Calculated properties

r2SCAN gives RaMnCrO4 (space group #9) a magnetic moment of 0.43 μB/atom.
r2SCAN gives CaC4O4 (space group I41/amd) a magnetic moment of 0.00 μB/atom.